First-principles data

SiO2 (P213), +1.2% uniaxial strain along [110] / PET-OMat-S+D3(BJ) (machine-learned potential) / energy difference ΔE with respect to the unstrained lattice: -5.776 meV atom⁻¹ / uniaxial stress (+ tensile, − compressive): 1.030 GPa
C (Fmmm), +1% uniaxial strain along [100] / LDA / energy difference ΔE with respect to the unstrained lattice: 2.156 meV atom⁻¹ / uniaxial stress (+ tensile, − compressive): 10.70 GPa
Sr₂CuO₄ (I4/mmm), +3% uniaxial strain along [001], other dimensions held / LDA / energy difference ΔE with respect to the unstrained lattice: 7.793 meV atom⁻¹ / uniaxial stress (+ tensile, − compressive): 6.513 GPa
HfTi₂IrSi₄ (Pm), +3% biaxial strain in the (001) plane / MACE-MPA-0 (machine-learned potential) / energy difference ΔE with respect to the unstrained lattice: 13.98 meV atom⁻¹ / direction-averaged in-plane stress σip (positive for tension): 4.752 GPa
ordered Ba₀.₅Sr₀.₅HfO₃ (P4/mmm), -0.8% uniaxial strain along [100] / AM05 / energy difference ΔE with respect to the unstrained lattice: 0.926 meV atom⁻¹ / uniaxial stress (+ tensile, − compressive): -2.664 GPa
HfTi7Si8 (Cm), -1.6% uniaxial strain along [010] / PET-OMat-S (machine-learned potential) / energy difference ΔE with respect to the unstrained lattice: 2.244 meV atom⁻¹ / uniaxial stress (+ tensile, − compressive): -2.921 GPa
Cd₂ZnTe₃ (Cm), +1% uniaxial strain along [001], other dimensions held / Stillinger-Weber (force field) / energy difference ΔE with respect to the unstrained lattice: 0.737 meV atom⁻¹ / uniaxial stress (+ tensile, − compressive): 0.737 GPa
AgCuS (Cmcm), -3.6% biaxial strain in the (010) plane, other dimensions held / PBE (remark: doubtful) / energy difference ΔE with respect to the unstrained lattice: 17.99 meV atom⁻¹
Ge₂SiN₄ (Cc), +1.5% biaxial strain in the (001) plane, other dimensions held / PBEsol (remark: doubtful) / energy difference ΔE with respect to the unstrained lattice: 7.590 meV atom⁻¹
AlCu (R-3m), +1.6% biaxial strain in the (10-10) plane / PET-MAD-S 1.6 (machine-learned potential) / energy difference ΔE with respect to the unstrained lattice: 3.986 meV atom⁻¹ / direction-averaged in-plane stress σip (positive for tension): 2.948 GPa
InGaN2 (P3m1), +1% biaxial strain in the (10-10) plane / LDA / energy difference ΔE with respect to the unstrained lattice: 2.465 meV atom⁻¹ / direction-averaged in-plane stress σip (positive for tension): 3.053 GPa
Hg4S2SeTe (P3m1), -3% biaxial strain in the (11-20) plane, other dimensions held / Stillinger-Weber (force field) / energy difference ΔE with respect to the unstrained lattice: 20.36 meV atom⁻¹ / direction-averaged in-plane stress σip (positive for tension): -4.161 GPa